{"compound": "BiSbSe₃", "space_group": "No. 160", "system": "nanosheet, 3 layers", "method": "PBE+D3(BJ)", "calculated smallest direct gap [eV]": 0.270}
{"compound": "TeCrO₆", "space_group": "No. 6", "system": "nanosheet, 2 layers", "method": "PBE+D3(BJ)", "remark": "doubtful", "valence band maximum below the vacuum level [eV]": 7.31}
{"compound": "ordered W₀.₅Mo₀.₅Se₀.₅Te₁.₅", "space_group": "No. 156", "system": "point defect v_Te⁰ (site 3 of 3), 24-atom cell, from the pure elements", "method": "PET-OMAD-S (machine-learned potential)", "remark": "doubtful: it includes the strain energy of another functional's geometry", "formation enthalpy [eV]": 2.66}
{"compound": "ordered Ge₀.₁₂₅Si₀.₈₇₅", "space_group": "No. 6", "system": "point defect Sn_Ge, 1 in 4", "method": "DFT-r2SCAN", "remark": "doubtful: it includes the strain energy of another functional's geometry", "substitution energy [eV]": 0.58}
{"compound": "SrTe", "system": "(001) film, about 13 Å thick, with Ba for the outermost Sr", "method": "LAK", "valence band maximum below the vacuum level [eV]": 4.23}
{"compound": "PbSn₃O₄", "space_group": "No. 25", "system": "nanosheet, 2 layers", "method": "revPBE+D3(BJ)", "remark": "doubtful", "E_vac − E_CBM [eV]": 3.50}
{"compound": "chromium silicon telluride", "space_group": "No. 148", "method": "WC", "remark": "doubtful: it includes the strain energy of another functional's geometry", "ΔHf [eV/atom]": -0.14}
{"compound": "ordered AlP₀.₂₅Sb₀.₅As₀.₂₅", "space_group": "No. 82", "method": "DFT-PBEsol", "compression modulus [GPa]": 65}
{"compound": "D019 yttrium trialuminide", "system": "point defect v_Y⁰, 24-atom cell", "method": "DFT-PBEsol", "average outward displacement of the defect's nearest neighbors [Å]": -0.150, "maximum atomic displacement in the host lattice [Å]": 0.248}
{"compound": "ordered In₀.₅Ga₀.₅Te", "space_group": "No. 186", "system": "nanosheet, 2 layers", "method": "PBE+D3(BJ)", "calculated band-gap energy [eV]": 0.81}
{"compound": "costibite CoSbS", "space_group": "Pmn21", "system": "(100) surface, 3.6 Å film", "method": "DFT-PBEsol", "average nearest-neighbour interatomic distance [Å]": 2.237, "distance between the top and bottom atomic planes of the slab [Å]": 2.538, "shortest nearest-neighbor distance [Å]": 2.116}
{"compound": "NbP", "space_group": "P-6m2", "system": "(11-20) surface, 8.2 Å film", "method": "PBEsol+SOC", "workfunction [eV]": 4.11}
{"compound": "ordered Hg₀.₅Zn₀.₅Se (112̄0) surface", "space_group": "No. 160", "system": "6.2 Å film", "method": "DFT (LDA)", "E_vac − E_CBM [eV]": 4.36}
{"compound": "TaNbAl6", "space_group": "C2/m", "system": "(010) surface, 9.6 Å film", "method": "rev-vdW-DF2", "workfunction [eV]": 4.66}
{"compound": "ordered Sb₂Te₁.₅Se₁.₅", "space_group": "No. 1", "system": "point defect v_Se⁰ (site 3 of 3), 30-atom cell", "method": "DFT (LDA)", "calculated E_LUMO − E_HOMO [eV]": 0.000}
{"compound": "HfTa₂C₃ (001) surface", "space_group": "No. 139", "system": "13.5 Å film", "method": "DFT-PBE", "DOS within ~0.2 eV of EF [states/eV per atom]": 0.320}
{"compound": "TaNbO₅ (010) surface", "space_group": "No. 11", "system": "9.6 Å film", "method": "DFT-PBEsol", "surface energy per unit area [J/m^2]": 0.80}
{"compound": "Be₃ZnS₂Se₂ (112̄0) surface", "space_group": "No. 160", "system": "3.6 Å film", "method": "WC", "calculated band-gap energy [eV]": 3.78}
{"compound": "Mn₂PtNi₅", "space_group": "No. 123", "system": "point defect v_Pt⁰, 32-atom cell, from the pure elements", "method": "DFT-PBEsol", "formation enthalpy [eV]": 2.56}
{"compound": "MnP-type nickel monosilicide (001) surface", "space_group": "No. 62", "system": "11.2 Å film", "method": "DFT-PBEsol", "remark": "doubtful: it includes the strain energy of another functional's geometry", "surface energy per unit area [J/m^2]": 2.15}
{"compound": "ReO3-type tungsten trioxide", "system": "point defect v_O⁰, 32-atom cell", "method": "PBE+U", "remark": "doubtful: the moment doesn't fit the electron count, so bands are partly filled on this k-mesh", "net magnetic moment of the simulation cell (spin only) [μ_B]": 0.666, "largest local magnetic moment (spin contribution) [μ_B]": 0.124}
{"compound": "Cu2SnS3", "space_group": "Cc", "system": "(010) surface, 17.2 Å film", "method": "DFT-PBEsol", "surface energy per unit area [J/m^2]": 0.50}
{"compound": "sodium lanthanum titanate", "space_group": "No. 121", "system": "point defect Ca_Na, 1 in 4", "method": "DFT-r2SCAN", "unit-cell parameter a [Å]": 5.439, "unit-cell edge length c [Å]": 7.832, "average distance from the dopant site to its 12 nearest neighbors [Å]": 2.699, "relative variation of the volume per atom [%]": 0.501}
{"compound": "Co₃Ni₂Si₁₀", "space_group": "No. 2", "system": "point defect Mn_Ni, 1 in 4", "method": "DFT-r2SCAN", "DOS within ~0.4 eV of EF [states/eV per atom]": 0.316}